Task: estimate the r²SCAN result for CrNbP in #189 (remark: metallic, and in good metals electrons carry most of the heat).
Answer: B/G ratio 1.61, longitudinal sound velocity vL 7.04 km s⁻¹, transverse wave speed cT 4.11 km s⁻¹, average sound velocity 4.55 km s⁻¹, Debye temperature (ΘD) 567 K and minimum lattice thermal conductivity κ_min 1.5 W/m·K